Computed values

amorphous In-Ga-Zn oxide (In:Ga:Zn = 1:4:1), H atom (neighbours Ga at 1.62 Å (which has 5 O), Ga at 2.19 Å (4 O); nearest O at 2.44 and 2.63 Å) at interstitial H (charge -1; as H on metal; nearest metals Ga at 1.6 Å, Ga at 2.2 Å, Ga at 3.2 Å, Ga at 3.3 Å and In at 3.4 Å) by r2SCAN (remark: such values missed their lab check, which had only other elements; a learned potential made the glass; usually not the lowest form at this charge; includes a lasting rearrangement of the glass) → electric quadrupole coupling constant C_Q of the ²H nucleus 0.070 MHz, asymmetry ηQ of the quadrupole coupling tensor 0.05
amorphous gallium-zinc oxide (1:1 Ga:Zn), H atom (of a hydroxyl; nearest O at 0.975 and 1.88 Å; its O has Zn at 1.95 Å (which has 3 O), Zn at 1.98 Å (4 O), Zn at 2.26 Å (5 O)) at an O vacancy holding two H (charge +2; as one H on metal and a hydroxyl; the missing O was bonded to 2 Ga and 1 Zn; nearest metals Ga at 1.7 Å, Ga at 2.1 Å, Zn at 2.2 Å, Zn at 3.3 Å and Zn at 3.5 Å) by LAK on r2SCAN geometries (remark: such values missed their lab check, which had only other elements; a learned potential made the glass) → electric quadrupole coupling constant C_Q of the ²H nucleus 0.259 MHz, asymmetry ηQ of the quadrupole coupling tensor 0.03